Calculated properties

H-terminated GaN(0001), neutral As atom on N's site, H on three top atoms in four, 1.05 nm² cell by r²SCAN+rVV10 (remark: this method missed its lab check) → 6th-to-2nd-layer segregation energy, negative when segregation is favoured -1.70 eV